gaseous Y(NMe2)3, name: tris(dimethylamido)yttrium
functional: binary-encounter-Bethe (BEB) theory on Hartree-Fock orbitals with an ωB97M-V threshold
remark: not checked against measurements
total electron-impact ionization cross section at 8 eV: 0.130 Å²
total electron-impact ionization cross section at 10 eV: 1.00 Å²
total electron-impact ionization cross section at 12 eV: 2.21 Å²
total electron-impact ionization cross section at 15 eV: 4.72 Å²
total electron-impact ionization cross section at 20 eV: 10.5 Å²
total electron-impact ionization cross section at 30 eV: 19.2 Å²

amorphous gallium zinc oxide with an atomic Ga:Zn ratio of 1:2, Ga atom (bonded to 4 O; 3.45 Å from the defect) at interstitial H (charge +1; as a hydroxyl; nearest metals Ga at 2.5 Å, Zn at 2.5 Å, Zn at 2.8 Å, Ga at 3.0 Å and Zn at 3.3 Å)
functional: DFT (r2SCAN)
remark: such values missed their lab check; a learned potential made the glass; includes a lasting rearrangement of the glass
quadrupole coupling C_Q of ⁷¹Ga: 18.3 MHz
field-gradient asymmetry η: 0.48

bare (0001) face of beta-Si3N4, surface Si atom (bonded to 3 N, and to C of the adsorbate; 0.3 Å below the adsorbate-free surface's top heavy atom) beside intact adsorbed hexafluoroacetylacetone (enol), θ = 0.67 nm⁻²
functional: r2SCAN on r2SCAN+rVV10 geometries
remark: the surface is metastable, as it has a lower form; at best metastable, as a reacted form is lower
Bader charge of Si (ground state): 2.98 e
Bader charge of Si (with the core hole, counting its charge): 2.67 e

gas-phase dissociative ionization e⁻ + CrCp(OH) → CrCp⁺ + OH + 2 e⁻
functional: CCSD(T)//ωB97X-D3(BJ)
remark: not checked against measurements
thermochemical threshold energy at 0 K: 10.93 eV